Simulation summary

[PBE0-D3(BJ)] gaseous WO(OMe)4: minimum W-O distance from the central atom to a ligand = 1.692 Å, d_max(W-O), center to ligand = 1.901 Å, q_IAO of the central W = 2.00 e, QTAIM atomic charge q(W) at the central atom = 3.08 e
[PBE0-D3(BJ)] gaseous [W(OMe)5]2 (remark: a ground state's spin is unsure): minimum W-O distance from the central atom to a ligand = 1.895 Å, d_max(W-O), center to ligand = 2.111 Å, q_IAO of the central W = 1.82 e, QTAIM atomic charge q(W) at the central atom = 2.87 e, distance between the two central atoms = 3.333 Å